Calculated properties

- dissociative electron attachment to gas-phase SbHCl₂ yielding Cl⁻ and SbHCl: CCSD(T)//ωB97X-D3(BJ) (remark: not checked against measurements) thermochemical threshold energy at 0 K -0.25 eV
- aqueous conversion of [SiF4(H2O)2] (octahedral, singlet) to [SiF4] (tetrahedral, singlet), atom balance closed with H2O(liq): LC-ωPBE-D3(BJ)/SMD//B3LYP-D4 with no outer waters (remark: not checked against measurements) standard Gibbs energy change at 25 °C 9.2 kJ/mol
- Hf₀.₅Zr₀.₅O₂ (polar orthorhombic Pca2₁) doped with Al on 12.5% of the cation sublattice and charge-balanced by vacancies on 3.12% of O sites, zero stress, one Hf₁₄Zr₁₄Al₄O₆₂ special quasirandom structure (SQS): r2SCAN+rVV10 (remark: the polar phase is strongly distorted; a more distorted form of the stress-free polar phase is lower) effective coordination number of O 3.1, mean bond length of O 2.086 Å
- LiF (100), reaction Li* + F* + HCl(g) → Li vacancy + LiCl(g) + HF(g) at a top Li atom (originally bonded to 5 F), surface area of 1.18 nm² per cell: r2SCAN+rVV10 (remark: this method missed its lab check on which materials etch) overall reaction energy per atom removed 3.79 eV
- Si2N2O (Cmc21), vacancy of Si, net spin 0 μB at charge 0 and 1 μB at charge -1, in a metastable form at charge 0: HISS (remark: one charge is never the lowest (negative U); this method missed its lab check) transition level above valence band (0/-1) 1.39 eV, transition level below conduction band (0/-1) 6.04 eV
- gaseous SF4Cl, name: chlorotetrafluorosulfur: ωB97X-D3(BJ) zero-point energy 0.374 eV, lowest harmonic wavenumber 175 cm-1, highest harmonic wavenumber 888 cm-1
- non-crystalline In-Zn oxide of metal composition In:Zn = 1:1, O atom (bonded to 4 Zn; 2.44 Å from the defect) at interstitial H (charge -1; as a hydroxyl; nearest metals Zn at 2.4 Å, Zn at 2.6 Å, Zn at 2.7 Å, Zn at 2.7 Å and Zn at 2.9 Å): LAK on r2SCAN geometries (remark: such values missed their lab check; a learned potential made the glass; it may ionize in a larger cell; metals trap two of the electrons, and in HSE06 such forms are almost never as stable as charge +1; includes a lasting rearrangement of the glass) quadrupole coupling C_Q of ¹⁷O 2.01 MHz
- the gas-phase reaction [La(OSiMe3)3]2 → 2 La(OSiMe3)3: a collision-limit estimate on ωB97M(2)//PBE0-D3(BJ) (remark: not checked against measurements) log10 of an upper bound on the high-pressure rate constant in s⁻¹ (200 °C) -7.3, log10 of an upper bound on the high-pressure rate constant in s⁻¹ (300 °C) -2.2, log10 of an upper bound on the high-pressure rate constant in s⁻¹ (400 °C) 1.3
- gaseous CdS, name: cadmium monosulfide: binary-encounter-Bethe (BEB) theory on Hartree-Fock orbitals with an ωB97M-V threshold (remark: not checked against measurements) total electron-impact ionization cross section at 10 eV 1.21 Å², total electron-impact ionization cross section at 12 eV 2.74 Å², total electron-impact ionization cross section at 15 eV 4.56 Å², total electron-impact ionization cross section at 20 eV 6.50 Å², total electron-impact ionization cross section at 30 eV 8.69 Å², total electron-impact ionization cross section at 50 eV 9.93 Å²
- a-InGaZnO (In:Ga:Zn = 4:2:3), Zn atom (bonded to 5 O; to 4 O without the defect; 3.96 Å from the defect) at an O vacancy holding one H (charge +1; as H on metal; the missing O was bonded to 1 In, 1 Ga and 1 Zn; nearest metals Ga at 1.9 Å, Zn at 2.3 Å, In at 2.6 Å, Zn at 3.0 Å and In at 3.5 Å): HSE06 on r2SCAN geometries (remark: such values missed their lab check; a learned potential made the glass) quadrupole coupling C_Q of ⁶⁷Zn 19.1 MHz
- reaction POF₂(g) + e⁻ → POF⁺(g) + F(g) + 2e⁻: r2SCAN-D4//ωB97X-D3(BJ) (remark: not checked against measurements) thermochemical threshold energy at 0 K 15.16 eV
- gas-phase dissociation GaMe(OMe) → GaMe + OCH3: r2SCAN-D4//ωB97X-D3(BJ) (remark: not checked against measurements) bond dissociation energy at 0 K 2.36 eV